Calculated properties

- a free-standing (100) film of 6 cation layers cut from antipolar orthorhombic (Pbca) ZrO2, indexed on a 10.1 × 5.3 × 5.1 Å cell, bare: HSE06 on r2SCAN+rVV10 geometries (remark: this method missed its lab check; the k-mesh can miss a band edge) bulk-referenced ionization potential (average of the two surfaces) 8.53 eV
- SiH2I on Si/Ti-terminated Ti5Si3(0001): rev-vdW-DF2 (remark: this method missed its lab check; the program warned about an electronic state) formation energy referenced to gas-phase SiH4, HI and H2 -3.30 eV
- Cl atom adsorbed on the surface of a freestanding 1T-HfS2 monolayer: r2SCAN+rVV10 (remark: not checked against measurements) binding energy of the free neutral atom to the sheet (positive if bound) 0.76 eV
- substitutional N at the O site in amorphous InGaZnO4, O site, original bond lengths Zn–O 1.97 Å, Ga–O 2.01 Å, In–O 2.11 and 2.54 Å, EF at the CBM, referenced to ½N2 and ½O2: HSE (remark: a learned potential made the glass; not checked against measurements, and a related check on crystals missed; one site in one model) defect formation energy E^f[X^q] for q = +1 5.79 eV, defect formation energy E^f[X^q] for q = -1 4.08 eV
- β-Si3N4(0001) with 6.0 OH and 6.0 NH per nm², inhibitor layer of (dimethylamino)trimethylsilane (bound by SiMe3(NMe2) + H* → SiC3H9* + C2H7N), 1.50 nm² cell: HSE06-D3(BJ)//r2SCAN+rVV10 (remark: r2SCAN+rVV10 missed its lab check on layers' densities and losses; the slab has a lower form) differential reaction energy per molecule between coverages of 0 and 0.7 nm⁻² -1.11 eV, differential reaction energy per molecule between coverages of 0.7 and 1.3 nm⁻² -1.15 eV, differential reaction energy per molecule between coverages of 1.3 and 2 nm⁻² -1.15 eV, differential reaction energy per molecule between coverages of 2 and 2.7 nm⁻² -0.16 eV
- amorphous SiO2 with 4.1 OH groups per square nanometer, reaction O-H* + SiMe3(OMe) → O-SiMe2(OMe)* + CH4 (first ligand exchange), surface cell area 1.45 nm²: r2SCAN+rVV10 (remark: one patch of a glass that a learned potential made; the reference surface relaxed to a lower form) formed Si-O bond length in the final state (FS) 1.68 Å
- α-aluminum(III) oxide, (C_O–N_O) defect complex, charge 0, spin 1/2, about C1 symmetry, nucleus: Al with 5 O at 1.86 to 2.02 Å and 1 C at 1.94 Å, 1.94 Å from the atom with the most spin: PBEsol on HSE06 geometries ²⁷Al quadrupolar coupling constant -12.7 MHz, N↑ − N↓ in the atom's Voronoi cell 0.007 electrons
- vacancy-compensated Be-doped zinc-blende Al0.75Sc0.25N (12.5% of cation sites substituted, 4.17% of N sites vacant), zero external stress, random alloy modelled by one Al30Sc12Be6N46 SQS: r²SCAN (remark: not checked against measurements) unit-cell edge length a 4.469 Å
- w-AlN:Sc with Sc at 33.3% of cation sites, located in every other (0001) cation plane, unstrained Al32Sc16N48 supercell: r2SCAN+rVV10 cell volume per cation 23.20 Å^3, axial ratio c/a 1.560, average internal cell parameter u, in units of c 0.3890
- gaseous SiH2(OMe)2, name: dimethoxysilane: ωB97X-D3(BJ) Hirshfeld partial charge on silicon 0.44 e, Hirshfeld charge of each terminal hydrogen attached directly to the central silicon -0.08 e, Hirshfeld charge per OMe ligand -0.14 e
- anatase (titanium(IV) oxide), V_Ti center, charge 0, spin 1, about C1 symmetry, nucleus: O with 1 O at 1.21 Å and 2 Ti at 2.47 to 2.69 Å, 1.21 Å from the atom with the most spin: HSE (remark: the state is in doubt) ¹⁷O principal hyperfine coupling constant (smallest in magnitude) 46.2 MHz, ¹⁷O principal hyperfine coupling constant (middle by magnitude) -79.3 MHz, largest-magnitude principal value of the ¹⁷O hyperfine tensor -81.1 MHz, core-polarisation term of the isotropic ¹⁷O HFCC 68.0 MHz
- diamond cubic Si (Fd-3m), C on Si's site next to interstitial H, charge 0, spin 1/2, about C3v symmetry: r2SCAN on HSE06 geometries total spin population on the C atoms 0.07 electrons, total spin population on the H atoms 0.12 electrons, total spin population on the Si atoms 0.81 electrons
- Bi-doped monoclinic Hf0.5Zr0.5O2 (P21/c) with Bi on 18.8% of cation sites and charge-compensating vacancies on 4.69% of O sites, zero external stress, random alloy modelled by one Hf13Zr13Bi6O61 SQS: r²SCAN (remark: not checked against measurements) energy relative to the polar orthorhombic Pca2_1 phase 5.2 meV per formula unit
- Mo(NH)Br2*-to-Mo(HBr)NBr* conversion on Mo/N-terminated beta-Mo2N(001): optB88-vdW//rev-vdW-DF2 (remark: the same calculation in rev-vdW-DF2 missed its lab check) intrinsic activation energy of the surface step, from the adsorbed reactant 2.39 eV
- pristine tungsten (110) substrate, N atom (in C4H12N2Sn; bonded to 2 C and Sn, and to W of the surface) of reacted Sn(NMe2)4 (split into C4H12N2Sn (on W) and 2 × C2H6N (on W)), surface coverage 0.88 nm⁻²: r2SCAN ΔSCF on r2SCAN+rVV10 geometries (remark: its lab check passed, but had no case like this; other products may be lower) N 1s core-level binding energy relative to EF (calibrated against one experimental peak) 398.48 eV
- the reaction IrF6(g) + 3 HCOOH(g) → Ir(s) + 3 CO2(g) + 6 HF(g): CCSD(T) with measured sublimation enthalpies ΔH(298 K) of reaction -8.30 eV